Computed values

## AlRhMn4 in Amm2, (111) slab
r2SCAN meta-GGA results
E_surf: 1.84 J/m²

## HgNa2O2 in I4/mmm, (211) slab
r2SCAN meta-GGA results
E_surf: 0.42 J/m²

## IrFe4 in I4/m, (130) slab
r2SCAN meta-GGA results
E_surf: 2.69 J/m²

## SbBr in P21/m, (10-1) surface
r2SCAN+rVV10 results
E_surf: 0.12 J/m²

## Be2SiC2 in P-4m2, (100) surface
r2SCAN+rVV10 results
E_surf: 2.14 J/m²

## Al4RhFe3 in P4/mmm, (110) slab
r2SCAN meta-GGA results
E_surf: 2.05 J/m²

## CaNiGe2O6 in C2/c, (110) surface
r2SCAN meta-GGA results
E_surf: 0.91 J/m²

## TmB18C3 in Imm2, (010) surface
r2SCAN meta-GGA results
E_surf: 2.90 J/m²